Q: What does HSE06 give for a (100)-oriented tetragonal Ir2CoNi surface (I-4m2) (5.4 Å thick film)?
A: The density of states within about 0.2 eV of the Fermi level is 0.433 states/eV per atom, the spin polarisation near the Fermi level is 1.77 % and the largest spin moment on one atom is 2.248 μB.

Task: estimate the HSE06 result for a (101)-oriented tetragonal ScAgAs2 surface (P4/nmm) (10.7 Å thick film).
Answer: density of states within about 0.2 eV of the Fermi level 0.264 states/eV per atom

Q: What does BEEF-vdW give for the (0001) surface of Ni3Cu2Al (P-3m1) (18.5 Å film)?
A: The density of states within about 0.2 eV of the Fermi level is 0.822 states/eV per atom.

Task: estimate the HSE06 result for tetragonal Nb3B2 (P4/mbm).
Answer: density of states within about 0.2 eV of the Fermi level 0.216 states/eV per atom